Computed values

With ωB97M-V/SMD//B3LYP-D4 with no outer waters, we obtain for [Zr(C4H4O5)(OH)2(H2O)2] in water (distorted pentagonal bipyramidal, singlet, ligand bound by 1 alcohol OH and 2 carboxyl O, protonated at coordinated alcohol O; ligand, in any protonation state: L-malate) a WBI_max(Zr–OH₂) of 0.33.